DFT results

| Formula | Symmetry | Functional | Result |
|---|---|---|---|
| Y5ZrN6 | C2/m | r2SCAN+rVV10 | r2SCAN+rVV10 work of adhesion W_ad with Cu(001) 1.96 J/m^2 |
| Im-3m Fe(110) on Fm-3m Au(110) | - | r2SCAN+rVV10 | ideal work of separation (W_sep) 3.54 J/m^2; shortest interatomic distance across the interface 2.58 Å; contact potential difference Φ(Fe) − Φ(Au) -0.185 eV |